First-principles data

We ran PBEsol on HSE06 geometries on a nearest-neighbor Se(Si)–V(Si) pair in diamond cubic elemental silicon (charge +1, spin 1/2, about Cs symmetry, nucleus: Si with 4 Si at 2.34 to 2.38 Å, 5.92 Å from the atom with the most spin, mean of 2 alike) (remark: the isotropic part lacks core polarization) and found that its ²⁹Si isotropic hyperfine coupling constant is -15.0 MHz and its A_dip(²⁹Si) (A∥ = A_iso + 2A_dip) is -3.44 MHz.